Calculated properties

Within DLPNO-CCSD(T)/CBS//B3LYP-D4 plus ωB97M-V/SMD solvation, the wet-etch step in which aqueous F⁻ breaks the Si-H bond on silicon (modeled as the cluster Si(SiH3)3-H) (2 additional explicit water molecules, 1 M etchant, associative mechanism) (remark: this method missed its lab check) is found to have a G(reactant complex) − G(separated reactants) at 25 °C of 32.1 kJ mol⁻¹, a G(TS1) − G(separated reactants) for Si–F formation at 25 °C of 60.1 kJ mol⁻¹, a ΔG(INT) vs. separated reactants (adduct, 25 °C) of 49.8 kJ mol⁻¹, a ΔG(TS2, Si–H cleavage + H transfer) vs. separated reactants at 25 °C of 109.2 kJ mol⁻¹ and a ΔG of the product complex vs. separated reactants (25 °C) of 4.2 kJ mol⁻¹.
Within PBE0-D3(BJ)/SMD//B3LYP-D4, the rupture of the Si–N linkage of SiF3–NHSiH3 (a molecular model of silicon nitride) on reaction with the F⁻ ion in water (4 additional explicit water molecules, 1 M etchant, associative mechanism) (remark: this method missed its lab check) is found to have a G(reactant complex) − G(separated reactants) at 25 °C of 15.0 kJ mol⁻¹, a G(TS1) − G(separated reactants) for Si–F formation at 25 °C of 23.2 kJ mol⁻¹, a ΔG for forming the first intermediate, an adduct, from the separate reactants at 25 °C of -30.8 kJ mol⁻¹, a Gibbs energy of the Si–O bond-forming transition state (TS2) at 25 °C measured from the reactants at infinite separation of 8.1 kJ mol⁻¹, a relative free energy at 25 °C of the adduct formed as the second intermediate, with the sum of the isolated reactants set to zero of 1.7 kJ mol⁻¹ and a Gibbs free energy change at 25 °C from the separated reactants to the third transition state (2 H transfers) of 9.7 kJ mol⁻¹.
Within ωB97M-V/C-PCM//B3LYP-D4, the aqueous cleavage of the Si-N bond of SiCl(OH)2-NHSiH3 (a cluster model of nitride with leftover Cl) by H2F3⁻ (3 additional explicit water molecules, 1 M etchant, associative mechanism) (remark: this method missed its lab check) is found to have a G(reactant complex) − G(separated reactants) at 25 °C of 10.3 kJ mol⁻¹, a free energy of TS1 (Si–F formation with H transfer) relative to the isolated reactants at 25 °C of 38.1 kJ mol⁻¹, a ΔG for forming the first intermediate, an adduct, from the separate reactants at 25 °C of -2.5 kJ mol⁻¹, a G(TS2) − G(separated reactants) for H transfer at 25 °C of 17.5 kJ mol⁻¹, a relative free energy at 25 °C of the adduct formed as the second intermediate, with the sum of the isolated reactants set to zero of -18.7 kJ mol⁻¹ and a Gibbs free energy change from the isolated reactants to transition state 3 (silicon–nitrogen bond scission) at 25 °C of -2.8 kJ mol⁻¹.
the aqueous cleavage of the Ge-Si bond of GeH(SiH3)(OH)-SiH3 (a cluster model of SiGe) by NH2O⁻ (3 further explicit waters, etchant at 1 mol/L, direct path with no adduct) was studied in LC-ωPBE-D3(BJ)/SMD//B3LYP-D4 (remark: this method missed its lab check), where its G(reactant complex) − G(separated reactants) at 25 °C equals 1.9 kJ mol⁻¹, its relative free energy of the post-cleavage intermediate carrying a new group on its center (25 °C, sum of isolated reactants set to zero) equals 84.5 kJ mol⁻¹, its G(TS2) − G(separated reactants) for H transfer at 25 °C equals 95.5 kJ mol⁻¹ and its ΔG of the product complex vs. separated reactants (25 °C) equals -0.9 kJ mol⁻¹.
Within LC-ωPBE-D3(BJ)/SMD//B3LYP-D4, the attack of two HF on the Si–N bond of Si(OSiH3)2(NH2)–NHSiH3 (SiON cluster model) in water (1 M pre-complexed etchant, +3 explicit H2O, associative route) (remark: this method missed its lab check) is found to have a G(reactant complex) − G(separated reactants) at 25 °C of 1.5 kJ mol⁻¹, a free energy of TS1 (Si–F formation with H transfer) relative to the isolated reactants at 25 °C of 13.3 kJ mol⁻¹, a ΔG for forming the first intermediate, an adduct, from the separate reactants at 25 °C of -26.2 kJ mol⁻¹, a relative Gibbs energy of TS2 (2 H transfers, 25 °C, separated reactants = 0) of -10.9 kJ mol⁻¹, a relative free energy at 25 °C of the adduct formed as the second intermediate, with the sum of the isolated reactants set to zero of -17.1 kJ mol⁻¹ and a Gibbs energy of the third reaction intermediate (adduct) minus the summed Gibbs energies of the individual reactants at 25 °C of -75.2 kJ mol⁻¹.
the aqueous cleavage of the Si-C bond of Si(OH)F2-CH2SiH3 (a cluster model of SiC or SiCO) by HF with H3O⁺ (1 M pre-complexed etchant, +3 explicit H2O, associative route) was studied in LC-ωPBE-D3(BJ)/SMD//B3LYP-D4 (remark: this method missed its lab check), where its G(reactant complex) − G(separated reactants) at 25 °C equals 22.3 kJ mol⁻¹, its free energy of TS1 (Si–F formation with H transfer) relative to the isolated reactants at 25 °C equals 55.2 kJ mol⁻¹, its ΔG(INT) vs. separated reactants (adduct, 25 °C) equals 35.3 kJ mol⁻¹, its free energy of the second transition state with respect to the isolated reactants, Si–O bond making, Si–C bond breaking and H transfer, 25 °C equals 150.2 kJ mol⁻¹ and its ΔG of the product complex vs. separated reactants (25 °C) equals -47.4 kJ mol⁻¹.
Within ωB97M-V/SMD//B3LYP-D4, the breaking of the Si-O bond in a cluster model of SiO2, Si(OH)2F-OSi(OH)3, on reaction with H3PO4 in the aqueous phase (6 additional explicit water molecules, 1 M etchant, associative mechanism) (remark: this method missed its lab check) is found to have a G(reactant complex) − G(separated reactants) at 25 °C of 3.2 kJ mol⁻¹, a G(TS1) − G(separated reactants) for Si–O formation at 25 °C of 27.9 kJ mol⁻¹, a ΔG for forming the first intermediate, an adduct, from the separate reactants at 25 °C of 19.6 kJ mol⁻¹, a G(TS2) − G(separated reactants) for H transfer at 25 °C of 57.4 kJ mol⁻¹, a relative free energy at 25 °C of the adduct formed as the second intermediate, with the sum of the isolated reactants set to zero of 55.7 kJ mol⁻¹ and a Gibbs free energy change from the isolated reactants to transition state 3 (silicon–oxygen bond scission) at 25 °C of 56.2 kJ mol⁻¹.
Within LC-ωPBE-D3(BJ)/SMD//B3LYP-D4, the Ge(GeH3)(OH)2-GeH3 + CH3COOOH reaction (aqueous Ge-Ge oxidation, cluster model of Ge) (3 additional explicit water molecules, 1 M etchant, stepwise oxidation) (remark: this method missed its lab check) is found to have a G(reactant complex) − G(separated reactants) at 25 °C of 16.9 kJ mol⁻¹, a free energy of TS1 (Ge–O formation with H transfer) relative to the isolated reactants at 25 °C of 72.3 kJ mol⁻¹, a ΔG(INT) vs. separated reactants (adduct, 25 °C) of 36.3 kJ mol⁻¹ and a G(TS2) − G(separated reactants), 2 Ge–O bonds form, Ge–Ge breaks, O–O breaks, 25 °C of 126.4 kJ mol⁻¹.
the oxidation of the Ge–H bond in the Ge cluster model Ge(GeH3)3-H by H2SO5 in aqueous solution (3 extra waters included explicitly, relative to the preassociated etchant at 1 M, single-step oxidation path) was studied in ωB97M-V/SMD//B3LYP-D4 (remark: this method missed its lab check), where its G(reactant complex) − G(separated reactants) at 25 °C equals 26.7 kJ mol⁻¹ and its ΔG of the product complex vs. separated reactants (25 °C) equals -368.4 kJ mol⁻¹.
Within ωB97M-V/SMD//B3LYP-D4, the reaction of the OH⁻ anion with ScF2(H2O)–NHSc(OH)2(H2O) (model compound for ScN) that cleaves the Sc–N linkage in water (hydrolysis reaction, 3 additional explicit waters, etchant concentration 1 mol/L) (remark: this method missed its lab check; includes the metal's uptake of water; the metal may hold too few waters; forms with a further bridge, which can be much lower, were left out) is found to have a G(reactant complex) − G(separated reactants) at 25 °C of -106.9 kJ mol⁻¹, a Gibbs free energy of the TS relative to separated reactants, Sc-N cleavage with H transfer, at 25 °C of -61.8 kJ mol⁻¹ and a ΔG of the product complex vs. separated reactants (25 °C) of -164.3 kJ mol⁻¹.
Within r²SCAN-D4/SMD//B3LYP-D4, the Ge wet-etch step modeled by Ge-Ge cleavage of the GeH2(GeH3)-GeH3 cluster with F⁻(aq) (no-adduct direct mechanism, +1 explicit H2O, 1 M etchant) (remark: this method missed its lab check; with so few waters the separated reactants lie too high, so the etchant seems too reactive) is found to have a G(reactant complex) − G(separated reactants) at 25 °C of 23.2 kJ mol⁻¹, a relative free energy of the post-cleavage intermediate carrying a new group on its center (25 °C, sum of isolated reactants set to zero) of 95.2 kJ mol⁻¹, a Gibbs energy change from the separated reactants to transition state 2 (formation of the Ge–O bond accompanied by hydrogen transfer) at 25 °C of 109.6 kJ mol⁻¹ and a ΔG of the product complex vs. separated reactants (25 °C) of 50.3 kJ mol⁻¹.
the aqueous oxidation of the Si-Si bond of SiH3-SiH3 (a cluster model of silicon) by Cl2 (3 further explicit waters, etchant at 1 mol/L, one-step oxidation) was studied in PBE0-D3(BJ)/SMD//B3LYP-D4 (remark: this method missed its lab check), where its G(reactant complex) − G(separated reactants) at 25 °C equals 27.1 kJ mol⁻¹, its Gibbs energy of the transition state relative to the separated reactants (Si-O forms, Si-Cl forms, Si-Si breaks, Cl-Cl breaks and 2 H transfers, 25 °C) equals 83.6 kJ/mol and its ΔG of the product complex vs. separated reactants (25 °C) equals -344.3 kJ mol⁻¹.